Calculated properties

* clean (111) surface of Pt, reaction Co(C5H5)(CO)* → Co(C5H5)* + CO* (further dissociation; following CoCp(CO)2 → Co(C5H5)(CO)* + CO*; the grafted Co is bonded to three Pt of the surface), 1.07 nm² supercell: RPBE//r2SCAN+rVV10 (remark: not checked against measurements; its electronic state is in doubt; the initial surface has a lower form) reaction energy -0.55 eV
* dititanium nitride in P4_2/mnm, Sb in solid solution, element-rich limits at μi = μi(pure element) or where a vacancy formation energy reaches zero, other compounds neglected: RPBE on r2SCAN geometries (remark: the same calculation in r2SCAN missed its lab check; may not be converged with the cell's size; this route is in doubt) equilibrium activation energy of diffusion by Ti vacancies, from its most stable site (Ti-rich) 3.85 eV, equilibrium activation energy of diffusion by Ti vacancies, from its most stable site (N-rich) 2.08 eV
* rearranged form of bare monoclinic ZrO2(001), after replacing 2.8 O per nm² by S, reaction O(surface) + 1/2 S2(g) → S(surface) + 1/2 O2(g), 1.07 nm² cell: RPBE//r2SCAN+rVV10 (remark: not checked against measurements) mean reaction energy (from zero up to this coverage) 1.55 eV
* dinickel silicide in Pnma, vacancy-assisted Os migration, Ni sublattice, paired with V_Ni, lattice parameters b < a < c: r2SCAN (remark: not checked against measurements; activation energies built on it missed their lab check) migration barrier (along [010]) 1.75 eV, upper bound on the migration barrier (within the (100) plane) 2.57 eV, upper bound on the migration barrier (in all three dimensions) 2.91 eV, top of the highest hop in which the guest moves (above the lowest guest-vacancy pair) 1.75 eV
* reaction AlH(CH3)2* → Al(CH3)2* + H* on Al-terminated γ-TiAl(110) precovered with 7.3 I per nm², supercell area of 1.37 nm²: RPBE//rev-vdW-DF2 (remark: the surface itself rearranges; the layer rearranges into a lower form than its reference; an adsorbed state may be short-lived; the layer has a lower arrangement that the search missed; counts from the reactant's rearranged layer; the search may have missed a lower arrangement of the layer; may include a further rebuilding of the surface; the barrier may be too low, as DFT didn't follow the whole path) activation barrier from the adsorbed reactant 0.33 eV, reverse activation barrier from the separately adsorbed products 1.23 eV
* aqueous cleavage of the Al-O bond of Al(OH)2(H2O)-OSi(OH)3 (a cluster model of a silicate of Al) by oxalic acid, 3 additional explicit water molecules, 1 M etchant, pathway in which the metal first binds the incoming group: LC-ωPBE-D3(BJ)/SMD//B3LYP-D4 (remark: this method missed its lab check; includes the metal's uptake of water; the metal may hold too few waters; forms with a further bridge, which can be much lower, were left out) Gibbs energy of the product complex relative to the separated reactants (25 °C) -66.3 kJ/mol
* MgSiO3 with an amorphous structure, reaction Si-O + HBr → Si-Br + H-O of one molecule with one Si-O bond, lowest of all such bonds tested: r2SCAN on r2SCAN+rVV10 geometries (remark: barely checked against measurements; a learned potential made the glass; probably about 0.2 eV too low, to judge by coupled cluster on molecules; the search is unsure in glasses with a metal; the molecule may have easier ways to react; a higher saddle may lie on the way) transition-state energy (relative to the free gas and the empty glass) 1.46 eV
* MoO2Br2* → MoOBr2* + O* on Mo(110) already carrying 10.7 × 10¹⁴ NH/cm², supercell area of 1.12 nm²: harmonic transition-state theory on r2SCAN+rVV10//rev-vdW-DF2 (remark: the same calculation in rev-vdW-DF2 missed its lab check on clean surfaces' barriers; the layer rearranges into a higher form than its reference, and a lower one may exist; the barrier may be far too high, as the path may not begin at the reactant's lowest pose; may be too fast, as any rise to the separated fragments isn't counted) log10 of the forward rate constant in s⁻¹ (200 °C) 0.4, log10 of the forward rate constant in s⁻¹ (300 °C) 2.5, log10 of the forward rate constant in s⁻¹ (400 °C) 4.0
* one Na adatom on freestanding perfect 1H-WSe2 monolayer with the in-plane lattice expanded by 4% biaxially, at its adsorption site: r2SCAN+rVV10 (remark: the spin state depends on the k-mesh) Hirshfeld moment of Na 0.00 μB, net spin moment 1 μB
* clean AlN(000-1)-2×2 with Al adatoms, reaction GaCl3(g) → GaCl2* + Cl* (dissociative adsorption; GaCl2 goes to the N rest atom and Cl to the Al adatom) at an adatom and the nearest rest atom (bare Al and bare N), 1.00 nm² cell: r2SCAN+rVV10 (remark: this method missed its lab check on barriers) activation barrier (from the adsorbed state) 0.65 eV, transition-state energy (relative to the separated reactants) -4.66 eV
* GaAs in F-43m, P on As's site at the perfect screw dislocation, Burgers vector 1/2⟨110⟩, line along ⟨110⟩, core structure: glide set, reconstructed with a double period, one defect per 16.0 Å of line: dielectric-dependent r2SCAN hybrid on r2SCAN geometries (remark: the same calculation in r2SCAN missed its lab check in Si) binding energy to the dislocation (positive if they attract, charge 0) 0.06 eV
* gallium zinc oxide (amorphous, 1 Ga per 2 Zn), Zn atom (bonded to 4 O at 1.93 to 1.99 Å) (the lower in coupling of 2 such), pristine, quenched model 6: HSE06 on r2SCAN geometries (remark: such values missed their lab check; a learned potential made the glass; the sign means little, as η is near 1) quadrupole coupling C_Q of ⁶⁷Zn -13.5 MHz
* anatase titania, Y_Ti–Y_Ti center, charge -1, spin 1/2, about C1 symmetry, nucleus: Y with 6 O at 2.10 to 2.28 Å, part of the defect, 4.64 Å from the atom with the most spin: r2SCAN on HSE06 geometries net spin on the atom (in its Voronoi cell) 0.000 electrons
* rearranged form of fluorinated α-Al2O3(1-102), with terminal F and bridging F, after adsorbing 1.6 HF per nm², 1.22 nm² supercell: r2SCAN+rVV10 (remark: a rebuilt layer, which a real surface needn't reach) shift of the vacuum level from the unmodified surface (against the potential deep in the slab) 0.67 eV
* the reaction Si3H8* → SiH3SiH2SiH2* + H* on Si-terminated tetragonal WSi2(112) precovered with 6.4 Br per nm², 1.24 nm² cell: r2SCAN+rVV10//rev-vdW-DF2 (remark: the same calculation in rev-vdW-DF2 missed its lab check on clean surfaces' barriers; the surface itself rearranges; the layer has a lower arrangement that the search missed; the layer rearranges into a higher form than its reference, and a lower one may exist; the saddle is mainly another motion than the bond's breaking) activation barrier from the adsorbed reactant 1.08 eV
* otherwise H-saturated 4H-SiC(11-20), reaction H(g) + CH3* → CH4(g) (abstraction by a radical) at a surface Si atom, adjacent C-H group, surface supercell of 1.07 nm²: rev-vdW-DF2//r2SCAN+rVV10 (remark: r2SCAN+rVV10 missed its lab check on barriers) activation barrier (from the adsorbed state) 0.65 eV, transition-state energy (relative to the separated reactants) 0.62 eV, reverse barrier (from the adsorbed products) 1.92 eV, overall barrier (largest rise from any state to a later one, desorption included) 0.65 eV
* amorphous In-Zn oxide (In:Zn = 1:5), Zn atom (bonded to 4 O; 2.50 Å from the defect) at an O vacancy holding two H (charge +2; as one H on metal and a hydroxyl; the missing O was bonded to 2 In and 2 Zn; nearest metals Zn at 1.8 Å, In at 2.4 Å, In at 2.4 Å, Zn at 2.8 Å and Zn at 3.6 Å): LAK on r2SCAN geometries (remark: such values missed their lab check; a learned potential made the glass; the sign means little, as η is near 1) quadrupole coupling C_Q of ⁶⁷Zn -20.5 MHz
* α-cristobalite SiO2(101) with 4.9 OCH3 per nm², etch step (*O)3Si(OCH3) + HF(g) + HF(g) → (*O)2SiF(OCH3) + *OH + HF(g) (HF breaking the Si-O back bond, with a second HF as the proton's relay), 1.63 nm² cell: r2SCAN+rVV10 (remark: not checked against measurements; a better way to the gas may need less) desorption energy of the gaseous product 0.43 eV
* Pca2₁ ZrO2 with 12.5% Ga on cation sites, compensated by vacancies on 3.12% of O sites, in-plane cell vectors of the polar phase's (111) plane scaled by 0% biaxial strain, own orientation of lowest energy, one special quasi-random Zr28Ga4O62 cell: r2SCAN (remark: not checked against measurements; the best-oriented polar phase is strongly distorted) shortest edge of the pseudocubic cell 5.045 Å, middle edge of the pseudocubic cell 5.104 Å, longest edge of the pseudocubic cell 5.283 Å
* 2H-molybdenum disulphide, C_S–N_S center, 2H polytype, at the measured lattice, charge -1, C3v symmetry, local vibrational mode: the 3rd highest of 4, 2-fold degenerate: r2SCAN share of the mode's kinetic energy (on the defect's N) 0.91, share of the mode's kinetic energy (on a Mo 2.02 Å from the defect's C, the highest in share of 3 such) 0.02, share of the mode's kinetic energy (on a Mo 2.02 Å from the defect's C, the 2nd highest in share of 3 such) 0.02, share of the mode's kinetic energy (on a Mo 2.02 Å from the defect's C, the 3rd highest in share of 3 such) 0.02
* beta-Ga2O3 in C2/m, Rh on Ga's site, octahedral Ga site, neutral, 1e20 defects/cm³: PBEsol (partly with r2SCAN force constants) + T-matrix and Boltzmann transport (remark: the same calculation in r2SCAN missed its lab check) mean phonon-defect scattering rate from the force-constant change alone (1.5 THz) 0.47 ns⁻¹, mean phonon-defect scattering rate from the force-constant change alone (2 THz) 1.8 ns⁻¹, mean phonon-defect scattering rate from the force-constant change alone (3 THz) 7.9 ns⁻¹, mean phonon-defect scattering rate from the force-constant change alone (4 THz) 25 ns⁻¹, mean phonon-defect scattering rate from the force-constant change alone (6 THz) 48 ns⁻¹
* Zr diffusion along the coincident-site Cu(111)/Si3N4(0001) heterointerface (β-Si3N4), 9:1 coincidence cell, rotation angle 0°, Si3N4 strained by -0.3% and -0.3%: RPBE (remark: the same calculation in r2SCAN missed its lab check; an idealized interface; may depend on the cell's width) segregation energy from its most stable site in bulk Cu (negative if bound) -1.44 eV
* α-quartz germania, N_O–N_O center, most stable geometry for each charge state: HSE06 (remark: the pair may not be bound; not checked against measurements) lowest principal value of the elastic dipole (positive if it expands the crystal) (charge -2, Fermi level at the valence band top) -1.6 eV, middle principal value of the elastic dipole (positive if it expands the crystal) (charge -2, Fermi level at the valence band top) 1.7 eV, highest principal value of the elastic dipole (positive if it expands the crystal) (charge -2, Fermi level at the valence band top) 2.2 eV
* bare Ag(111) slab, surface Ag atom (bonded to 9 Ag, and to O of the adsorbate; level with the adsorbate-free surface's top heavy atom) beside the adsorbed product of the step MoO2Cl2 → MoO2Cl* + Cl*, adsorption density 0.87 nm⁻²: r2SCAN+rVV10 (remark: the product may have lower forms) shortest bond length Ag-Ag 2.85 Å, longest bond length Ag-Ag 2.92 Å, bond length Ag-O (to the adsorbate) 2.48 Å
* cubic indium(III) oxide, Tc_In center, In site with O coordination number 6 and average bond distance 2.19 Å, supercell moment 1 μB for charge +3, 2 μB for charge +2: DD-r2SCAN (remark: such values missed their lab check) vertical emission energy if radiative (electron capture at charge +3) 1.38 eV, vertical photoionization energy (electron release from charge +2) 3.46 eV
* HfSiO4 with an amorphous structure, reaction Hf-O + CH3OH → Hf-OCH3 + H-O of one molecule with one Hf-O bond, at one 1.98 Å bond picked for a low transition state, with the attacked Hf bonded to 6 O, and the leaving O to 1 Si and 1 Hf at an angle of 142° to the bond, before the molecule comes: r2SCAN+rVV10 (remark: a learned potential made the glass) Bader charge of the attacked Hf 2.65 e, Bader charge of the leaving O -1.46 e
* ordered Ga0.125Al0.875N in Cm, Pt_Ga center, atomically ordered alloy: HSE06 highest stable charge 2 e, lowest stable charge -3 e
* parallel bilayer CdCl2/SnSe2 with CdCl2 uppermost, stacked AbC CaB, stacking written from the bottom layer up, anion sites capitalized, lattice mismatch fully accommodated by strain: HSE06-D3(BJ) on r2SCAN+rVV10 geometries (remark: not checked against measurements; sensitive to the layer spacing, which this method didn't relax) energy relative to AbC AbC stacking 86.79 meV per unit cell
* 2H-WSe2 in P63/mmc, Re on W's site next to interstitial H, 2H polytype, at the measured lattice, charge 0, C2v symmetry, local vibrational mode: the 2nd highest of 3: r2SCAN harmonic wavenumber 1300 cm-1, harmonic wavenumber (D in place of the defect's H) 922 cm-1
* Ta substituting for Si at the (131) twin boundary in C54 TiSi2, 1.37 solute atoms per nm², with a the shortest axis and c the longest: r2SCAN + Landauer transport (remark: this method missed its lab check on pure metals' clean boundaries; may not be converged) specific resistance added to the clean boundary's -0.030 fΩ m², specific resistance 1.91 fΩ m², mean electron reflection probability 54.4 %, Landauer conductance per area 0.2843 ×10¹⁵ S/m²
* (10-10)-oriented β-Si3N4 with 4.5 NH2 and 4.5 NH surface species per nm², band of the antisymmetric N-H stretch of hydrogen-bonded NH2 bonded to Si (4 modes per cell) at the reacting site before the step N-H* + Hf(NMe2)4 → N-Hf(NMe2)3* + HNMe2, 1.3 nm² surface cell: r2SCAN+rVV10 (remark: not checked against measurements) infrared intensity (per cell, field normal to the surface) 0.1 km/mol
* diffusion of the interstitial C along the coincidence interface of RhAl(110) with O-terminated α-quartz SiO2(0001), 10:6 coincidence cell, rotation angle 0°, SiO2 strained by 0.9% and -1.1%: PBEsol (remark: the same calculation in r2SCAN missed its lab check; an idealized interface; metastable, as the host can rebuild around the defect) migration barrier (along [001]) 2.78 eV, migration barrier (along [1-10]) 2.54 eV, migration barrier in the easiest direction minus the bulk's 2.01 eV, migration barrier in the easiest direction minus the bulk's, plus the segregation energy -1.93 eV